Computed values

At the DFT-r2SCAN level, Li4TeO5 (P-1) shows a total magnetic moment per atom of 0.00 μB per atom.

At the a hydrogen-like model (on r²SCAN's band mass) level, a fluorine dopant on an oxygen site in ordered Mg0.75Zn0.25O (Pm-3m) (remark: a hydrogen-like estimate) shows a F donor level below the conduction band minimum (HSE06) of 0.03 eV and a deepest defect transition level measured from the nearer of the VBM and CBM (HSE06) of 0.03 eV.

At the DFT-r2SCAN level, the (21-2) PbGe7O16 surface (P1) (remark: may be polar) shows an E_surf of 0.77 J/m2.

At the the study of a defect (r²SCAN, against HSE06's band edges, with one trapped carrier's self-interaction removed) level, a sodium dopant on a strontium site in Ruddlesden-Popper strontium orthostannate (I4/mmm) shows a formation energy of the dopant with the Fermi level at midgap of 0.42 eV.

According to DFT-r2SCAN, CaPdInPb (Cmc2_1) has a density of 8.14 g cm⁻³, a formation energy with respect to competing phases of 7 meV/atom, an atomization energy per atom of 3.48 eV atom⁻¹ and a density of states at the Fermi level of 0.31 per eV per atom.

According to DFT-r2SCAN, the neutral gallium vacancy in Cs4Li4Cu2Ga2Se5S3 (P2) (Ga-rich) has an E_f of 2.54 eV.

According to DFT-r2SCAN, Lu2O2Te (Pnma) has a theoretical direct band gap of 2.04 eV.

At the DFT-r2SCAN level, Sc5Os4In (P4/m) shows a density of 10.50 g cm⁻³, a formation energy with respect to competing phases of 25 meV/atom, an atomization energy per atom of 5.97 eV atom⁻¹ and a density of states at the Fermi level of 0.36 per eV per atom.